Formula & Case & Functional & Remark & net per-cycle Pt growth at 400 °C [atoms/nm²] & net per-cycle Si growth at 400 °C [atoms/nm²] \\
\hline
thermal ALD of PtSi on Si-terminated PtSi(011) (axes b < a < c) from PtCl2(CO)2, then SiH4 & doses: 10 Pa for 2 s then 100 Pa for 10 s, with 5 s purges & a mean-field microkinetic model on r2SCAN+rVV10//rev-vdW-DF2 (worse than guessing on published processes) & this model missed its lab check; growth from the precursor alone may be false; the model has no sink for the precursor's carbon, so any that stays limits growth; some by-products' volatility is assumed; saturation is unsure, as dense layers rebuild the surface; self-limited growth; the amount may depend on the film's assumed reach & 18 & 18 \\